DFT results

We ran r2SCAN on Au4AgBa5 (P4/mmm) and found that its real permittivity ε′ at 633 nm is -0.46 and its Im(ε) at 633 nm is 6.2. We ran r2SCAN on Pt3Sb2 (P-3m1) and found that its real permittivity ε′ at 633 nm is -7.8 and its Im(ε) at 633 nm is 16. We ran r2SCAN on Sc6Ge5 (Ibam) and found that its real permittivity ε′ at 633 nm is 5.1 and its Im(ε) at 633 nm is 22. When Y6AgTe3Se2 (C2/m) is calculated with r²SCAN+rVV10, the real permittivity ε′ at 633 nm is -1.1 and the Im(ε) at 633 nm is 7.2. When Rh12Mg2B7 (P-6) is calculated with r2SCAN, the real permittivity ε′ at 633 nm is -2.1 and the Im(ε) at 633 nm is 27. We ran r2SCAN on Zr2Ru5ZnB2 (P4/mbm) and found that its real permittivity ε′ at 633 nm is 6.8 and its Im(ε) at 633 nm is 19. When Ru4HfY3 (P4/mmm) is calculated with r2SCAN, the real permittivity ε′ at 633 nm is -0.75 and the Im(ε) at 633 nm is 14. We ran r2SCAN on Al2Sr3Si4 (C2/m) and found that its real permittivity ε′ at 633 nm is 3.1 and its Im(ε) at 633 nm is 6.1. When Hg3La (P63/mmc) is calculated with r2SCAN, the real permittivity ε′ at 633 nm is -6.7 and the Im(ε) at 633 nm is 11. When ScMgAgAu (F-43m) is calculated with r2SCAN, the real permittivity ε′ at 633 nm is -4.7 and the Im(ε) at 633 nm is 7.6. We ran r2SCAN on Zn15AgPd4 (P4/mmm) and found that its real permittivity ε′ at 633 nm is -12 and its Im(ε) at 633 nm is 13. We ran r2SCAN on InAg2Sc (P63/mmc) and found that its real permittivity ε′ at 633 nm is 2.3 and its Im(ε) at 633 nm is 18. We ran r2SCAN on Al4Zn7Ag (P-3m1) and found that its real permittivity ε′ at 633 nm is -42 and its Im(ε) at 633 nm is 22. We ran r2SCAN on ZnAuAgBa2 (P21/m) and found that its real permittivity ε′ at 633 nm is -7.1 and its Im(ε) at 633 nm is 10. When Ir5La7 (C2/m) is calculated with r2SCAN, the real permittivity ε′ at 633 nm is 9.0 and the Im(ε) at 633 nm is 20. When GaNi2P (P21/c) is calculated with r2SCAN, the real permittivity ε′ at 633 nm is 2.1 and the Im(ε) at 633 nm is 20. We ran r²SCAN+rVV10 on ZrSbSe4 (C2/m) and found that its real permittivity ε′ at 633 nm is 5.4 and its Im(ε) at 633 nm is 9.0. We ran r2SCAN on BaCu2Sb2 (I4/mmm) and found that its real permittivity ε′ at 633 nm is 8.4 and its Im(ε) at 633 nm is 17. We ran r2SCAN on Ca2Ni2Al (C2/c) and found that its real permittivity ε′ at 633 nm is -7.9 and its Im(ε) at 633 nm is 17. When ScAu5 (P-62m) is calculated with r2SCAN, the real permittivity ε′ at 633 nm is 0.59 and the Im(ε) at 633 nm is 14. When Ni6NbHf (P-6m2) is calculated with r2SCAN, the real permittivity ε′ at 633 nm is 11 and the Im(ε) at 633 nm is 40. We ran r2SCAN on ZnZr6Te2 (P-62m) and found that its real permittivity ε′ at 633 nm is 1.1 and its Im(ε) at 633 nm is 22. We ran r2SCAN on Al2ZnAu2 (Pmmn) and found that its real permittivity ε′ at 633 nm is -5.3 and its Im(ε) at 633 nm is 18. We ran r2SCAN on Co3Ge (P63/mmc) and found that its real permittivity ε′ at 633 nm is -6.4 and its Im(ε) at 633 nm is 23. We ran r2SCAN on Ga3PtCa3Si2 (P-62m) and found that its real permittivity ε′ at 633 nm is 5.0 and its Im(ε) at 633 nm is 23. We ran r2SCAN on Sn2MgScLa (I-4m2) and found that its real permittivity ε′ at 633 nm is 5.1 and its Im(ε) at 633 nm is 16. We ran r2SCAN on In5RhPr (P4/mmm) and found that its real permittivity ε′ at 633 nm is 0.64 and its Im(ε) at 633 nm is 26. When Y2B3C (Pmm2) is calculated with r2SCAN, the real permittivity ε′ at 633 nm is 5.8 and the Im(ε) at 633 nm is 9.1. When Al9Ni3Sc (R32) is calculated with r2SCAN, the real permittivity ε′ at 633 nm is 11 and the Im(ε) at 633 nm is 23. We ran r2SCAN on Sr5Cu2In (I4/mcm) and found that its real permittivity ε′ at 633 nm is -6.8 and its Im(ε) at 633 nm is 11. We ran r2SCAN on GaRuHfSc (P4mm) and found that its real permittivity ε′ at 633 nm is 3.4 and its Im(ε) at 633 nm is 26. We ran r²SCAN+rVV10 on Ba2Te3 (I41/amd) and found that its real permittivity ε′ at 633 nm is 1.9 and its Im(ε) at 633 nm is 0.72.